Simulation summary

Rh₅NiIn₆ (P2/m), (001) face, 13.7 Å film by optB88-vdW (remark: doubtful: the k-mesh, or the interpolation on it, may be too coarse) -> work function 4.53 eV
Au₅Cu₄ (I4/mmm) by SevenNet-0 (machine-learned potential) -> shear modulus (Hill average) 19.60 GPa, Young's modulus (Hill average) 56.19 GPa, elastic constant C11 159.3 GPa, elastic constant C12 130.3 GPa, elastic constant C13 134.6 GPa, elastic constant C33 150.9 GPa
TaS₂ (R-3m), Bi_S (site 1 of 2), 1 in 16 by mBEEF (remark: doubtful: it includes the strain energy of another functional's geometry) -> substitution energy 2.22 eV
TiTe (P4/nmm), sheet, 1 layer by HSE06+D3(BJ) -> density of states within about 0.2 eV of the Fermi level 0.554 states/eV per atom
LaAuO (R-3m), (11-20) surface, 6.1 Å film by SCAN+rVV10 -> electron affinity 2.57 eV
BiPS (Pnma) by PBEsol -> density 6.917 g/cm³, mean distance to the nearest neighbour 2.547 Å, lattice constant a 7.559 Å, lattice constant b 3.662 Å, lattice constant c 9.437 Å, mean distance from S to its 4 nearest neighbours 2.857 Å
Ba₄Ga₂O (P2₁/m), Vac_Ga× (7-fold site), 28-atom cell by r2SCAN -> mean outward shift of the defect site's first shell of neighbours 0.216 Å, largest shift of a host atom 0.328 Å
VPd₅ (Cmmm), (010) face, 22.8 Å film by MEAM (force field) -> surface energy 1.77 J/m2
B2 TiCo (Pm-3m) by r2SCAN -> density of states within about 0.4 eV of the Fermi level 0.642 states/eV per atom, spin polarisation near the Fermi level 63.45 %, largest spin moment on one atom 1.389 μB
HgMgSeTe (R3m) by r2SCAN -> lattice constant a 4.478 Å, lattice constant c 21.66 Å
Pd₂CuAl (I4/mmm) by PBEsol -> lattice constant a 3.997 Å, lattice constant c 6.711 Å
GdVO₄ (I4₁/amd), Eu_Gd, 1 in 6 by PBEsol -> lattice constant a 7.195 Å, lattice constant c 6.296 Å, mean distance from the doped site to its 8 nearest neighbours 2.398 Å, change in volume per atom 0.261 %
zircon-type ZrSiO₄, C_O, 1 in 24 by HSE06 -> lattice constant a 6.638 Å, lattice constant c 6.008 Å, mean distance from the doped site to its nearest neighbour 1.781 Å, change in volume per atom 1.318 %
Sc₆N₅ (C2/m) by PBEsol -> lowest optical phonon at the zone centre (negative if imaginary) 225.8 cm⁻¹
V4N2PAs (P-6m2), (11-20) surface, 7.5 Å film by HSEsol (remark: doubtful: it includes the strain energy of another functional's geometry) -> surface energy 1.81 J/m2
Cr₅Mn (C2/m), (110) face, 10.6 Å film by PBEsol -> density of states within about 0.2 eV of the Fermi level 1.076 states/eV per atom
Ba₂Pt₅Si (I4mm) by HSE06 -> density of states within about 0.4 eV of the Fermi level 0.276 states/eV per atom
MgCd3SSe3 (Cm), (010) surface, 4.2 Å film by HSE06 -> electron affinity 3.34 eV
TiAu₂ (I4/mmm), W_Ti, 1 in 9 by PBEsol+DMFT -> largest lasting moment of a d shell in the paramagnet 0.510 μB, largest instantaneous moment of a d shell 1.702 μB
ScBi₃S₆ (R-3), As_S (site 2 of 2), 1 in 24 by DD-RSH-CAM -> calculated widest gap near the Fermi level 1.087 eV, calculated gap between filled and empty levels 1.034 eV, net spin moment of the cell 1 μB, largest spin moment on one atom 0.416 μB
HfCoSi (Pnma) by r2SCAN -> volume 14.2 Å³/atom
LaAgMo₂O₈ (I-4), Zn_Ag, 1 in 4 by HSE06 (remark: doubtful: it includes the strain energy of another functional's geometry) -> substitution energy 0.36 eV
MgSc₆Ir₅ (C2/m), Pt_Ir (site 1 of 3), 1 in 10 by BEEF-vdW (remark: doubtful: it includes the strain energy of another functional's geometry) -> substitution energy -0.26 eV
BaCaZn (C2/m), (010) face, 6.7 Å film by r2SCAN+SOC -> density of states within about 0.2 eV of the Fermi level 1.110 states/eV per atom
K₅PdO₂Br (P4/mmm) by r2SCAN -> lattice constant a 5.247 Å, lattice constant c 9.145 Å
Ba2Sc2O5 (Ima2), neutral Sc vacancy (4-fold site), 36-atom cell by r2SCAN -> net spin moment of the cell 3 μB, largest spin moment on one atom 0.783 μB
CoPSe (Pca2₁) by r2SCAN+rVV10 -> volume 14.4 Å³/atom
Cd₅HgS₃TeSe₂ (Cm) by HSE06 -> calculated band gap 1.11 eV
La₈P₃NS₃ (R-3m) by GAM -> density of states within about 0.4 eV of the Fermi level 1.096 states/eV per atom
KBa₂BiO₅ (Immm), P_O (next to 1 Bi), 1 in 20 by r2SCAN+D3(BJ)-ATM -> net spin moment of the cell 1 μB, largest spin moment on one atom 0.530 μB
Co₂Ni₃Cu (P-3m1), (0001) face, 12.1 Å film by r2SCAN+rVV10 -> density of states within about 0.2 eV of the Fermi level 0.936 states/eV per atom, spin polarisation near the Fermi level -64.66 %, largest spin moment on one atom 1.988 μB
Ba₃ZrTa₂O₉ (P4/mmm), N_O (site 2 of 4), 1 in 18 by PBEsol -> substitution energy 2.60 eV